Computed values

Calculations on Mg substituting for Co (4-fold site) in Co3O4 (Fd-3m) (1 in 12) with DFT-PBEsol yield a net spin moment of the cell of 3.002 μB and a largest spin moment on one atom of 2.217 μB.
Calculations on Bi substituting for Ti in ZrTiO4 (P21) (1 in 4) with DFT-PBE (remark: doubtful) yield a net spin moment of the cell of 0.315 μB and a largest spin moment on one atom of 0.051 μB.
With PBE+U, we obtain for the Bi$_{\mathrm{Hg}}$ defect in Hg$_{2}$MnS$_{3}$ (I$\bar{4}$m2, #119) (1/8 substitution) (remark: doubtful) a net spin moment of the cell of 0.037 μB and a largest spin moment on one atom of 4.414 μB.
Calculations on the Pb$_{\mathrm{Ga}}$ defect (site 1 of 2) in AlGaN$_{2}$ (P3m1, #156) (doped with 25% lead) with PBE+D3 (remark: doubtful) yield a net spin moment of the cell of 0.062 μB and a largest spin moment on one atom of 0.022 μB.
Calculations on the C$_{\mathrm{N}}$ defect (site 1 of 6) in Al$_{5}$GaN$_{6}$ (Cm, #8) (doped with 5.56% carbon) with DFT-PBEsol yield a net spin moment of the cell of 1 μB and a largest spin moment on one atom of 0.177 μB.
With DFT-PBEsol, we obtain for Ga substituting for Pb (7-fold site) in SrCa2MgPb2 (Pmn21) (25% Ga) (remark: doubtful) a net spin moment of the cell of 0.270 μB and a largest spin moment on one atom of 0.029 μB.
Calculations on the N$_{\mathrm{O}}$ defect in Bi$_{2}$O$_{2}$Se (I4/mmm, #139) (1/10 substitution) with DFT-PBE (remark: doubtful: the moment doesn't fit the electron count, so bands are partly filled on this k-mesh) yield a net spin moment of the cell of 0.732 μB and a largest spin moment on one atom of 0.197 μB.
Calculations on F substituting for O in SnSiO4 (I-4) (12.5% F) with DFT-PBE (remark: doubtful) yield a net spin moment of the cell of 0.000 μB and a largest spin moment on one atom of 0.000 μB.
Calculations on the V$_{\mathrm{Ba}}^{0}$ defect in Ba$_{2}$O$_{6}$TiZr (Fm$\bar{3}$m, #225) (supercell of 40 atoms) with DFT-PBE (remark: doubtful: the moment doesn't fit the electron count, so bands are partly filled on this k-mesh) yield a net spin moment of the cell of 0.663 μB and a largest spin moment on one atom of 0.030 μB.
Calculations on the V$_{\mathrm{K}}^{0}$ defect (7-fold site) in FK$_{2}$O$_{3}$P (Pnma, #62) (supercell of 28 atoms) with AM05 yield a net spin moment of the cell of 1 μB and a largest spin moment on one atom of 0.110 μB.
With PBEsol0, we obtain for Ge substituting for P in BaPS3 (P21/c) (25% Ge) (remark: doubtful) a net spin moment of the cell of 1 μB.
Calculations on the Cu$_{\mathrm{Co}}^{0}$ defect in CoCuLi$_{4}$O$_{4}$ (P2/m, #10) (supercell of 40 atoms) with DFT-PBE (remark: doubtful) yield a net spin moment of the cell of 8.001 μB.
Calculations on the N$_{\mathrm{O}}$ defect (site 2 of 3) in GeO$_{8}$Si$_{3}$ (C2/m, #12) (doped with 12.5% nitrogen) with DFT-PBEsol yield a net spin moment of the cell of 1 μB and a largest spin moment on one atom of 0.553 μB.
With hybrid DFT (HSE06), we obtain for C substituting for N (site 4 of 6) in InAl5N6 (P3m1) (5.56% C) (remark: doubtful) a net spin moment of the cell of 1 μB.
With DFT-PBEsol, we obtain for the V$_{\mathrm{Sb}}^{0}$ defect in MnRbSb (P4/nmm, #129) (biaxial ε$_{∥}$ = -1.5%, (001) plane in the ordered lattice's basis, cell size 24 atoms) (remark: doubtful) a net spin moment of the cell of 0.333 μB and a largest spin moment on one atom of 3.852 μB.
Calculations on the V$_{\mathrm{As}}^{0}$ defect (site 6 of 7) in Al$_{6}$As$_{7}$Ga (Cm, #8) (supercell of 42 atoms) with DFT-PBE (remark: doubtful: the moment doesn't fit the electron count, so bands are partly filled on this k-mesh) yield a net spin moment of the cell of 0.752 μB and a largest spin moment on one atom of 0.058 μB.
With DFT-PBE, we obtain for Cl substituting for S (site 1 of 5) in Hf3S5Se (P3m1) (1 in 20) (remark: doubtful) a net spin moment of the cell of 0.000 μB and a largest spin moment on one atom of 0.000 μB.
Calculations on the F$_{\mathrm{i}}^{0}$ defect in cubic CaF$_{2}$ (supercell of 24 atoms) with DFT (LDA) yield a net spin moment of the cell of 1 μB and a largest spin moment on one atom of 0.349 μB.
Calculations on the Ni$_{\mathrm{Mn}}$ defect in Mg$_{3}$MnO$_{4}$ (C2/m, #12) (1/6 substitution) with revPBE+U yield a net spin moment of the cell of 2.999 μB and a largest spin moment on one atom of 4.635 μB.
Calculations on the Ge$_{\mathrm{Ga}}$ defect in GaInSe$_{2}$ (P6$_{3}$mc, #186) (doped at 1 in 8, biaxially strained by -1.5% in the (0001) plane) with PBE+D3(BJ) (remark: doubtful: the moment doesn't fit the electron count, so bands are partly filled on this k-mesh) yield a net spin moment of the cell of 0.689 μB and a largest spin moment on one atom of 0.073 μB.
Calculations on the V$_{\mathrm{Ti}}^{0}$ defect in O$_{4}$Sr$_{2}$Ti (Fmmm, #69) (biaxial ε$_{∥}$ = -2%, (110) plane in the ordered lattice's basis, cell size 35 atoms) with SCAN yield a net spin moment of the cell of 4 μB and a largest spin moment on one atom of 0.679 μB.
With mBJ, we obtain for the Ba$_{\mathrm{K}}$ defect in cubic perovskite H$_{3}$KMg (1/8 substitution) (remark: doubtful) a net spin moment of the cell of 0.479 μB and a largest spin moment on one atom of 0.017 μB.
With MS2, we obtain for the P$_{\mathrm{C}}$ defect in zinc-blende CSi (1/27 substitution) (remark: doubtful) a net spin moment of the cell of 0.322 μB and a largest spin moment on one atom of 0.002 μB.
Calculations on Bi substituting for Te in Mn3Se2Te (P-3m1) (1 in 6) with DFT (LDA) (remark: doubtful) yield a net spin moment of the cell of 0.106 μB and a largest spin moment on one atom of 4.413 μB.